Crystal & Case & Theory & Remark & log10(reaction probability per collision from the gas) at 300 °C, site blocking by the layer ignored \\
\hline
reaction Ru(chd)(CO)3* → Ru(cyclo[CH2CHCHCHCHCH])(CO)3* + H* on Ru(10-15) precovered with 5.9 O per nm² & 1.69 nm² cell, chd: 1,3-cyclohexadiene & harmonic transition-state theory on rev-vdW-DF2 & this method missed its lab check on clean surfaces' barriers; the layer rearranges into a higher form than its reference, and a lower one may exist; the search may have missed a lower arrangement of the layer; may be too fast, as any rise to the separated fragments isn't counted & 0.0 \\